Calculated properties

Within r2SCAN+rVV10, the reaction La-O + H2 → La-H + H-O of one molecule with one La-O bond in La2O3 in the amorphous state (at the first-order saddle point, one 2.31 Å La–O bond taken as typical, attacked La bonded to 5 O, leaving O to 4 La angled at 98°, 103°, 124° from the bond) (remark: a learned potential made the glass; other bonds change too; the attacked bond doesn't fully break) is found to have a Bader charge on the attacked La atom of 2.04 e, an AIM charge on the departing oxygen atom of -1.31 e, a net Bader charge on the reacting molecule's attacking H of -0.39 e and a QTAIM charge of the transferred H atom of 0.29 e. An N atom (in C7H10NZr; bonded to 2 C and Zr, and to Zr of the surface) of the adsorbed product of the step O-Zr(C5H5)(NMe2)2* → O-Zr(C5H5)(NMeCH2)* + HNMe2 (earlier: ZrCp(NMe2)3 binds at O-H and loses NMe2 as HNMe2) on ZrO2(-111) (monoclinic, hydroxylated, bridging OH at 4.5 nm⁻²) (θ = 0.75 nm⁻²) was studied in r2SCAN on r2SCAN+rVV10 geometries (remark: the product may have lower forms), where its net Bader charge of the nitrogen atom in the ground state equals -1.34 e, its net Bader charge of the core-ionized nitrogen atom, core-hole charge included equals -1.23 e and its Bader electron gain ΔN of the adsorbate in response to core ionization (overestimates the transferred charge) equals 0.27. An O atom (bonded to 3 In; to 4 In and 1 Zn without the defect; 1.53 Å from the defect) at interstitial H (charge -1; as a hydroxyl; nearest metals Zn at 2.2 Å, In at 2.4 Å, In at 2.5 Å, In at 2.7 Å and In at 3.1 Å) in amorphous indium-zinc oxide (5:1 In:Zn) was studied in LAK on r2SCAN geometries (remark: such values missed their lab check; a learned potential made the glass; the structure isn't a minimum in HSE06; it may ionize in a larger cell; metals trap two of the electrons, and in HSE06 such forms are almost never as stable as charge +1; includes a lasting rearrangement of the glass), where its ¹⁷O NMR quadrupolar coupling parameter C_Q equals -1.32 MHz. Within RPBE//r2SCAN+rVV10, the etch step (*O)SiF3 + *Si-F → *O-*Si + SiF4(g) (SiF4 leaving, with a neighbour's F; once the site has reacted with 2 HF) on a-SiO2 with F at an areal density of 4.1 × 10¹⁴ cm⁻² (at the Si atom initially coordinated to three F at 1.56, 1.57 and 1.57 Å and one O at 1.60 Å, breaking the 1.60 Å bond, 1.45 nm² supercell) (remark: r2SCAN+rVV10 missed its lab check on desorption; one patch of a glass that a learned potential made; one site of one small amorphous model; the surface is metastable, as it has a lower form) is found to have a reaction energy for infinitely separated products of 1.68 eV and a desorption energy of the gas-phase product of -0.30 eV.